Calculated properties

Ta5W2 in R-3m by PET-MAD-S 1.6 (machine-learned potential) → single-crystal elastic constant C44 42.17 GPa, ν_VRH 0.362, polycrystalline P-wave velocity 3.587 km s⁻¹, polycrystalline transverse sound velocity 1.667 km s⁻¹, Debye temperature ΘD from the average sound velocity 215.8 K